Calculated properties

Ba2CaCdC4O12 (Pm, no. 6) was studied in HSE06 (remark: doubtful: it includes the strain energy of another functional's geometry), where its E_f equals -2.13 eV/atom.
Within MACE-MPA-0 (machine-learned potential), AgAlSnS4 (I-4) (remark: without LO-TO splitting) is found to have a highest-frequency Γ mode without LO–TO splitting of 417 cm-1.
Within PBEsol, Al3Au4Sn (Im-3m, no. 229) is found to have a lowest optical phonon frequency at Γ (imaginary shown as negative) of -52.21 cm-1.
Cd2HgSe3 (P3m1, no. 156) was studied in HSE06, where its theoretical direct band gap equals 0.789 eV.
Within HSE06, Cs2SrMnBr6 (P-3m1, no. 164) (remark: without LO-TO splitting) is found to have a highest-frequency Γ mode without LO–TO splitting of 196 cm-1.
Within MACE-MPA-0 (machine-learned potential), NaBeAs (P-6m2, no. 187) is found to have a lowest optical phonon frequency at Γ (imaginary shown as negative) of 130.3 cm-1.
PtPd2In3 (P4/mmm) was studied in r2SCAN, where its ρλ along the c-axis equals 11.46 10⁻¹⁶ Ω m².
Within r2SCAN, Zr2AlC MAX phase (P6_3/mmc, no. 194) is found to have a mean density of states in a window of roughly ±0.2 eV centred on E_F of 0.296 states/eV per atom.
YMoO3 (Pnma, no. 62) was studied in LDA (remark: not the ground state), where its mean density of states in a window of roughly ±0.4 eV centred on E_F equals 0.637 states/eV per atom, its spin polarization near E_F equals 13.31 % and its maximum local spin moment equals 0.937 Bohr magnetons.
Within LDA, Ir5In (P-62m, no. 189) (on the lattice of Pt5In) is found to have a mean density of states in a window of roughly ±0.2 eV centred on E_F of 0.943 states/eV per atom.
hexagonal-diamond germanium (+2.4% biaxial strain in the (11-20) plane, other dimensions held) was studied in SevenNet-l3i5 (machine-learned potential), where its elastic strain energy equals 10.63 meV per atom and its average in-plane stress (tensile positive) equals 2.800 GPa.
Within PBEsol, Hg3Zn3Se5Te (P3m1) is found to have a C44 of 15.84 GPa, a Hill-averaged Poisson ratio of 0.348, a polycrystalline longitudinal sound velocity of 3.356 km/s, a transverse elastic wave velocity in the polycrystal of 1.619 km/s and a Debye temperature from elastic wave velocities of 181.8 K.
Ca2STe (R-3m, no. 166) was studied in MACE-MPA-0 (machine-learned potential), where its volume per atom equals 27.8 Å^3/atom.
Within PET-MAD-S 1.6 (machine-learned potential), rutile stannic oxide (-0.75% biaxial strain in the (100) plane) is found to have an elastic strain energy of 1.115 meV per atom and an average in-plane stress (tensile positive) of -1.956 GPa.
Within MACE-MPA-0 (machine-learned potential), CuNi2Si (P4/mmm, no. 123) is found to have an E_f of -0.32 eV/atom.
Ti3S4Se2 (Cm) was studied in rVV10, where its volume per atom equals 20.6 Å^3/atom.